[r2SCAN] low-density amorphous InGaZnO4 (4.75 g/cm³), O atom (bonded to 1 In and 2 Ga; 2.78 Å from the defect) at an O vacancy holding one H (charge +1; as H on metal; the missing O was bonded to 2 Ga and 1 Zn; nearest metals Ga at 1.7 Å, Ga at 1.9 Å, Zn at 2.3 Å, Ga at 3.6 Å and In at 3.8 Å) (remark: not checked against measurements; a learned potential made the glass; without the cell's charged background, about 0.2 eV higher per unit of positive charge; with the core hole its sign may differ): initial-state ΔBE(O 1s) vs. the O mean in the defect-free film = 0.25 eV, initial-state O 1s core-level shift (CLS) from the same atom's binding energy in the pristine structure = 0.31 eV